Computed values

With HSE06, we obtain for W2Se3Te (P3m1) (-3% biaxial strain in the (0001) plane) a calculated smallest valence-to-conduction band gap at the same k-point of 1.874 eV.
With DD-r²SCANH, we obtain for Li2PbGeS4 (No. 121) (+2.4% [001] uniaxial strain) a calculated smallest valence-to-conduction band gap at the same k-point of 3.429 eV.
With optB88-vdW, we obtain for RbKAuAs (No. 11) a calculated smallest valence-to-conduction band gap at the same k-point of 1.008 eV.
With HSE06, we obtain for AlB3P4 (No. 8) (biaxial ε_∥ = +0.8%, (010) plane) a calculated smallest valence-to-conduction band gap at the same k-point of 1.545 eV.
With N12-SX, we obtain for K2HfF4BrCl (No. 8) (under 1.5 GPa) a calculated smallest valence-to-conduction band gap at the same k-point of 6.721 eV.
Calculations on ordered Mg0.5Cd0.5Te (No. 115) (biaxial ε_∥ = +1.5%, (001) plane) with PBEsol0 yield a calculated smallest valence-to-conduction band gap at the same k-point of 2.728 eV.
Calculations on In3Al3NP5 (No. 156) with HSE06 yield a calculated smallest valence-to-conduction band gap at the same k-point of 0.319 eV and a hole eff. mass (directional harmonic avg.) of 0.296 m0.
With r²SCAN, we obtain for ordered AgCl0.75Br0.25 (No. 121) a calculated smallest valence-to-conduction band gap at the same k-point of 1.618 eV.
Calculations on AuCu2PSe4 (No. 121) with HSE06 yield a calculated smallest valence-to-conduction band gap at the same k-point of 0.892 eV and a hole eff. mass (directional harmonic avg.) of 0.253 m0.
With HSE12s, we obtain for Ca2CdBi2 (No. 36) a calculated smallest valence-to-conduction band gap at the same k-point of 0.457 eV and a hole eff. mass (directional harmonic avg.) of 0.087 m0.
Calculations on KLiCdO2 (P3m1) with HSE06 yield a calculated smallest valence-to-conduction band gap at the same k-point of 2.731 eV.
Calculations on Ag2NaAsSe4 (No. 82) with HSE06 yield a calculated smallest valence-to-conduction band gap at the same k-point of 1.358 eV.
Calculations on SrMg4S5 (No. 12) with BLYP yield a calculated smallest valence-to-conduction band gap at the same k-point of 3.231 eV.
With B3LYP, we obtain for MgPtO3 (No. 63) a calculated smallest valence-to-conduction band gap at the same k-point of 3.853 eV.
Calculations on YAgOS (No. 166) (fixed YAgOSe cell) with DSH+SOC yield a calculated smallest valence-to-conduction band gap at the same k-point of 2.383 eV.
With PBEsol, we obtain for CaYCuS3 (No. 12) a calculated smallest valence-to-conduction band gap at the same k-point of 0.463 eV.
Calculations on YSc2GaN4 (No. 65) ((001)-plane biaxial strain: -2.4%, cell clamped out of plane) with HSE06 yield a calculated smallest valence-to-conduction band gap at the same k-point of 1.392 eV.
Calculations on Pb3SnO6 (R-3) with RS-DDH yield a calculated smallest valence-to-conduction band gap at the same k-point of 2.554 eV.
With HSE06, we obtain for ordered In0.125Ga0.625Al0.25As (No. 160) a calculated smallest valence-to-conduction band gap at the same k-point of 1.018 eV.
With r²SCAN+D4, we obtain for ordered Hg0.4Zn0.6S (No. 160) a calculated smallest valence-to-conduction band gap at the same k-point of 0.972 eV.
Calculations on SnS2 (No. 61) with HSE06 yield a calculated smallest valence-to-conduction band gap at the same k-point of 1.052 eV. When SnS2 (CdI2 type (C6), P-3m1) is measured, the smallest direct gap is 2.88 eV (direct transition, optical absorption).
Calculations on La3O4Br (No. 123) with LDA (VWN) yield a calculated smallest valence-to-conduction band gap at the same k-point of 2.898 eV.
With r²SCAN+D4, we obtain for CsBi2F7 (No. 65) (under uniaxial strain of +1.5% in the [001] direction, other dimensions fixed) a calculated smallest valence-to-conduction band gap at the same k-point of 4.058 eV.
With evGW@r²SCAN, we obtain for ordered Cs0.5Rb0.5GeF3 (No. 6) a calculated smallest valence-to-conduction band gap at the same k-point of 7.300 eV.
With GLLB-SC, we obtain for rock-salt CdS (Fm-3m) (-1% uniaxial strain along [111]) a calculated smallest valence-to-conduction band gap at the same k-point of 2.376 eV. Measurements on unstrained CdS (P63mc) find a band gap of 2.4 eV (bulk).
With r²SCAN+D3(BJ)-ATM, we obtain for BeO2 (No. 205) (biaxial ε_∥ = +2%, (001) plane) a calculated smallest valence-to-conduction band gap at the same k-point of 5.015 eV.
With ωB97X, we obtain for ordered SrS0.75Se0.25 (No. 221) a calculated smallest valence-to-conduction band gap at the same k-point of 7.925 eV.
With r²SCAN, we obtain for ordered SnS0.25Se0.25Te0.5 (No. 160) (biaxial ε_∥ = +2.4%, (11-20) plane) (remark: doubtful: the cells may differ in a second way, such as a distortion that only some of them made, so their differences needn't come from the stated change) a calculated smallest valence-to-conduction band gap at the same k-point of 0.357 eV.
With evGW@r²SCAN, we obtain for SiTe (No. 36) (biaxial ε_∥ = -1%, (010) plane) a calculated smallest valence-to-conduction band gap at the same k-point of 1.281 eV.
Calculations on Ag3NbSe2Te2 (No. 35) with HSE06 yield a calculated smallest valence-to-conduction band gap at the same k-point of 2.237 eV.
With DD-RSH-CAM, we obtain for TlZnF3 (No. 221) a calculated smallest valence-to-conduction band gap at the same k-point of 6.701 eV.
With GW (G₀W₀@r²SCAN), we obtain for Sc2BiSbSe4Te2 (Cm) a calculated smallest valence-to-conduction band gap at the same k-point of 1.476 eV.